{"compound": "NiPrH₄", "space_group": "Cmcm", "method": "DFT (r2SCAN)", "remark": "4f moments left out", "total magnetic moment per atom [μB/atom]": 0.00}
{"compound": "Pt₈NbTi(0001) surface", "space_group": "P3̄m1", "method": "RPBE", "DFT-RPBE adsorption energy E_ads of H [eV]": -0.27, "RPBE adsorption energy of OH [eV]": 1.09, "RPBE-calculated ΔE_ads(H) − ΔE_ads(OH) [eV]": -1.35}
{"compound": "GaSbO4", "space_group": "I41md", "system": "(100) surface", "method": "band alignment in G0W0 (on r2SCAN's bands)", "G₀W₀ ionization energy (IE) of the lowest-energy facet [eV]": 9.59, "depth of the G0W0 quasiparticle conduction band edge below the vacuum level [eV]": 6.08}
{"compound": "2.5 nm HfO₂ film on 0.7 nm SiO₂ with a top electrode of TiC, 3 N in the oxygen atomic layer and 4 Al in the contact layer", "method": "drift-diffusion with the PBEsol/HSE06 barrier", "gate-source threshold voltage [V]": 0.0189}
{"compound": "Cs2Pd3P2", "space_group": "P-3m1", "method": "r2SCAN+rVV10", "ρ_calc [g/cc]": 4.59, "energy relative to competing phases [meV per atom]": 393, "cohesion energy [eV per atom]": 3.30, "N(E_F) [per eV per atom]": 0.57}
{"compound": "Ni₄Mn₃Sb₃", "space_group": "Imm2", "method": "DFT (r2SCAN)", "total magnetic moment per atom [μB/atom]": 1.24}
{"compound": "cubic perovskite STO", "experimental value": "formation enthalpy -1684 kJ/mol (cubic)", "method": "DFT (r2SCAN)", "ΔE_f [eV per atom]": -3.45}
{"compound": "Tl2AgPS4", "space_group": "C222", "method": "hybrid DFT (HSE06)", "calculated band-gap energy [eV]": 2.07}
{"compound": "B2SeS", "space_group": "P3m1", "method": "optB88-vdW", "ΔE_f [eV per atom]": -0.29}
{"compound": "LiNaO₂", "space_group": "P6₃/mmc", "method": "hybrid DFT (HSE06)", "calculated min. direct gap [eV]": 3.71}
{"compound": "Ir2ZnB", "space_group": "P63/mmc", "method": "DFT (r2SCAN)", "ρ_calc [g/cc]": 15.58, "energy relative to competing phases [meV per atom]": 29, "cohesion energy [eV per atom]": 5.76, "N(E_F) [per eV per atom]": 0.35}
{"compound": "LiKO", "space_group": "P4/nmm", "method": "DFT (r2SCAN)", "total magnetic moment per atom [μB/atom]": 0.00}
{"compound": "germanium grown at 900 °C under a hydrogen partial pressure of 10^−6 bar with gallium and tin concentrations of 10^19.92 and 10^20 cm⁻³ respectively", "method": "VASP (PBEsol)", "log10 of the free hole concentration p in cm⁻³": 19.92, "acceptor ionisation energy [eV]": 0.00790}
{"compound": "Ge, doped with 10^20.01 cm⁻³ Ga, grown at 840 °C", "method": "HSE (25% exact exchange in Si, 33% in Ge) defect energies with mass action", "remark": "an upper limit", "decimal logarithm of the compensation charge density in cm⁻³": 12}
{"compound": "In₂Pt(111) surface", "space_group": "Fm3̄m", "method": "DFT (PBE)", "surface energy σ [J/m²]": 0.69}
{"compound": "α-uranium oxytetrafluoride", "method": "r2SCAN+rVV10", "ρ_calc [g/cc]": 5.86, "energy relative to competing phases [meV per atom]": 29, "cohesion energy [eV per atom]": 5.52}
{"compound": "AlGaMgTe₄", "space_group": "I4̄", "method": "r2SCAN+rVV10", "ρ_calc [g/cc]": 4.71, "cohesion energy [eV per atom]": 3.27}
{"compound": "praseodymium pentaphosphide", "space_group": "P2₁/m", "method": "DD-r2SCANH", "remark": "4f levels left out", "calculated band-gap energy [eV]": 0.55}
{"compound": "TlAsF₈", "space_group": "P1", "method": "r2SCAN+rVV10", "atomic volume [Å³ per atom]": 16.0}
{"compound": "Ac3Mg3Ni2Ag", "space_group": "P-62m", "method": "DFT (r2SCAN)", "ΔE_f [eV per atom]": -0.20}
{"compound": "zircon-type tantalum borate", "method": "hybrid DFT (HSE06)", "calculated band-gap energy [eV]": 5.25}
{"compound": "ThBa₂N₂(101̄3) surface", "space_group": "P3̄m1", "method": "r2SCAN+rVV10", "WF [eV]": 2.38}
{"compound": "Be₂IrSr", "space_group": "R3̄m", "method": "DFT (r2SCAN)", "calculated band-gap energy [eV]": 0.00}
{"compound": "AgNi₂Mg₃La₃", "space_group": "P6̄2m", "method": "DFT (r2SCAN)", "ρ_calc [g/cc]": 5.63, "energy relative to competing phases [meV per atom]": 9, "cohesion energy [eV per atom]": 3.47, "N(E_F) [per eV per atom]": 0.74}
{"compound": "Ba incorporated in a 10-nanometer Al₇Ga₁₄In₁₅N₃₆ film", "method": "VASP (PBE+U)", "level position in the gap, E_t − E_VBM [eV]": 1.072, "electron-capture barrier energy [eV]": 0.215, "log10 of the nonradiative SRH lifetime [s]": -7.34, "decimal logarithm of the internal quantum efficiency at 10 amperes per square centimetre [%]": 1.29}
{"compound": "Td-tungsten ditelluride", "method": "r2SCAN+rVV10", "atomic volume [Å³ per atom]": 26.3}
{"compound": "HgThAs₂O₈", "space_group": "I4̄", "method": "r2SCAN+rVV10", "ρ_calc [g/cc]": 7.90, "energy relative to competing phases [meV per atom]": -34, "cohesion energy [eV per atom]": 5.00}
{"compound": "DyZrGa6", "space_group": "Fm-3m", "method": "DFT (r2SCAN)", "ΔE_f [eV per atom]": -0.52}
{"compound": "junction formed from 34 nm of Si containing 4×10²⁰ P atoms/cm³ over 5×10¹⁸ B atoms/cm³ by a drive-in of 0.001 s at 1150 °C with the interstitial density multiplied by 2.3", "method": "Our DFT code (PBEsol)", "sheet resistance (R_sh) [Ω/sq]": 156, "active dopant concentration at the surface [10¹⁹ cm⁻³]": 29.7}
{"compound": "Na4BaO3", "space_group": "R-3m", "system": "ion: Na, by: vacancy", "method": "the learned potential PET-MAD (on structures that it relaxed and DFT didn't)", "sodium vacancy migration energy E_m (machine-learning interatomic potential) [eV]": 0.21, "activation energy for sodium migration in all three dimensions by the vacancy mechanism, from a machine-learned interatomic potential [eV]": 3.50}
{"compound": "Li3BN2", "space_group": "P21/c", "system": "ion: Li, by: vacancy, directions: 3", "method": "r2SCAN (on a learned potential's structures, which DFT didn't relax again where its forces were small, with any size correction from that potential's own relaxations)", "E_m (Li vacancy, 3D) [eV]": 0.55}
{"compound": "Co₂BaGe₂", "space_group": "I4/mmm", "method": "DFT (PBE)", "ρ_calc [g/cc]": 6.70, "energy relative to competing phases [meV per atom]": -40, "cohesion energy [eV per atom]": 4.26, "N(E_F) [per eV per atom]": 0.36}